First-principles data

crystal & space group & case & theory & surface energy γ [J/m²] \\
\hline
CuPtSc(100) surface & I4mm & 8.4 Å film & PBEsol & 1.88 \\